We ran r²SCAN solubility by mass action in a pair-diffusion simulation on 20 nm Si:P ([P] = 1×10²¹ cm⁻³) on Si:B ([B] = 1×10¹⁷ cm⁻³) after a 1250 °C/0.008 s anneal and found that its surface active concentration C_act is 33.8 10¹⁹ cm⁻³.